DFT results

crystal  space group  system  theory  remark  result
InGaZnO4 (amorphous, low density, 5.53 g/cm³)  -  In atom (with a share of the trapped electrons; neighbours O at 2.08, 2.12, 2.13 and 2.22 Å; nearest metal In at 2.88 Å; 3.37 Å from the defect) at interstitial H (charge -1; as a hydroxyl; nearest metals In at 2.5 Å, Ga at 2.5 Å, Ga at 2.6 Å, Zn at 2.6 Å and In at 3.1 Å)  LAK ΔSCF on r2SCAN geometries  not checked against measurements; a learned potential made the glass; metals trap two of the electrons, and in HSE06 such forms are almost never as stable as charge +1; includes a lasting rearrangement of the glass; without the cell's charged background, about 0.2 eV higher per unit of positive charge  In 3d binding energy relative to the average for indium in the defect-free film -0.35 eV
amorphous In-Ga-Zn oxide (In:Ga:Zn = 3:1:2)  -  In atom (neighbours O at 2.07, 2.08, 2.13, 2.20, 2.30 and 2.57 Å; nearest metal Ga at 3.34 Å; 2.49 Å from the defect) at interstitial H (charge +1; as a hydroxyl; nearest metals Zn at 2.4 Å, In at 2.5 Å, In at 2.7 Å, Ga at 3.0 Å and In at 3.0 Å)  r2SCAN ΔSCF  not checked against measurements; a learned potential made the glass; without the cell's charged background, about 0.2 eV higher per unit of positive charge  In 3d binding energy relative to the average for indium in the defect-free film -0.04 eV
a-In-Ga-O (cation ratio In:Ga = 1:1)  -  In atom (with a share of the trapped electrons; neighbours O at 2.11 and 2.18 Å; nearest metal In at 2.83 Å; 1.76 Å from the defect) at an O vacancy holding one H (charge -1; as H on metal; the missing O was bonded to 2 In and 1 Ga; nearest metals In at 1.8 Å, In at 2.1 Å, Ga at 2.1 Å, In at 3.7 Å and Ga at 3.7 Å)  LAK ΔSCF on r2SCAN geometries  not checked against measurements; a learned potential made the glass; metals trap two of the electrons, and in HSE06 such forms are almost never as stable as charge +1; without the cell's charged background, about 0.2 eV higher per unit of positive charge  In 3d binding energy relative to the average for indium in the defect-free film -0.31 eV
bixbyite indium oxide  Ia-3  Mg_In defect, charge -1, on the In site with 6 O at 2.18 Å, atom: In with 6 O at 2.14 to 2.23 Å, 3.3 Å from the defect  HSE06 ΔSCF on r2SCAN geometries  such values missed their lab check, which had only other elements  In 3d core-level shift relative to the same site in the perfect crystal -0.43 eV; In 3d binding energy minus its site-averaged value in the defect-free lattice -0.42 eV
amorphous multicomponent oxide with In, Ga and Zn cations in a mole ratio of 2:1:1  -  In atom (with a share of the trapped electrons; neighbours O at 2.16, 2.21, 2.22 and 2.34 Å; nearest metal In at 2.83 Å; 3.59 Å from the defect) at interstitial H (charge -1; as a hydroxyl; nearest metals Zn at 2.3 Å, In at 2.6 Å, In at 2.7 Å, In at 3.0 Å and In at 3.0 Å)  r2SCAN ΔSCF  not checked against measurements; a learned potential made the glass; it may ionize in a larger cell; metals trap two of the electrons, and in HSE06 such forms are almost never as stable as charge +1; without the cell's charged background, about 0.2 eV higher per unit of positive charge  In 3d binding energy relative to the average for indium in the defect-free film -0.67 eV
a-In-Zn-O (cation ratio In:Zn = 5:1)  -  In atom (with a share of the trapped electrons; neighbours O at 2.16, 2.22, 2.26, 2.26 and 2.34 Å; nearest metal Zn at 3.12 Å; 5.85 Å from the defect) at interstitial H (charge -1; as a hydroxyl; nearest metals In at 2.6 Å, In at 2.7 Å, In at 2.8 Å, In at 2.9 Å and In at 2.9 Å)  LAK ΔSCF on r2SCAN geometries  not checked against measurements; a learned potential made the glass; it may ionize in a larger cell; metals trap two of the electrons, and in HSE06 such forms are almost never as stable as charge +1; includes a lasting rearrangement of the glass; without the cell's charged background, about 0.2 eV higher per unit of positive charge  In 3d binding energy relative to the average for indium in the defect-free film -0.58 eV
amorphous multicomponent oxide with In, Ga and Zn cations in a mole ratio of 10:1:1  -  In atom (neighbours O at 2.08, 2.11, 2.14, 2.14 and 2.20 Å; nearest metal In at 3.15 Å; 2.43 Å from the defect) at an O vacancy (charge +2; the missing O was bonded to 4 In; nearest metals In at 2.3 Å, In at 2.4 Å, In at 2.4 Å, In at 2.8 Å and In at 3.4 Å)  r2SCAN ΔSCF  not checked against measurements; a learned potential made the glass; without the cell's charged background, about 0.2 eV higher per unit of positive charge  In 3d binding energy relative to the average for indium in the defect-free film 0.33 eV
amorphous multicomponent oxide with In, Ga and Zn cations in a mole ratio of 4:2:3  -  In atom (with a share of the trapped electrons; neighbours O at 2.10, 2.18, 2.21 and 2.22 Å; nearest metal Ga at 2.91 Å; 4.66 Å from the defect) at interstitial H (charge -1; as a hydroxyl; nearest metals Ga at 2.4 Å, Zn at 2.5 Å, Ga at 2.8 Å, Ga at 2.9 Å and In at 3.0 Å)  r2SCAN ΔSCF  not checked against measurements; a learned potential made the glass; it may ionize in a larger cell; metals trap two of the electrons, and in HSE06 such forms are almost never as stable as charge +1; includes a lasting rearrangement of the glass; without the cell's charged background, about 0.2 eV higher per unit of positive charge  In 3d binding energy relative to the average for indium in the defect-free film -0.61 eV
amorphous multicomponent oxide with In, Ga and Zn cations in a mole ratio of 1:1:2  -  In atom (with a share of the trapped electrons; neighbours O at 2.14, 2.20, 2.31 and 2.34 Å; nearest metal Zn at 2.75 Å; 1.69 Å from the defect) at an O vacancy holding one H (charge -1; as H on metal; the missing O was bonded to 2 In and 2 Zn; nearest metals In at 1.7 Å, Zn at 1.9 Å, Zn at 2.0 Å, Zn at 2.6 Å and Zn at 3.3 Å)  LAK ΔSCF on r2SCAN geometries  not checked against measurements; a learned potential made the glass; it may ionize in a larger cell; metals trap two of the electrons, and in HSE06 such forms are almost never as stable as charge +1; includes a lasting rearrangement of the glass; without the cell's charged background, about 0.2 eV higher per unit of positive charge  In 3d binding energy relative to the average for indium in the defect-free film -0.20 eV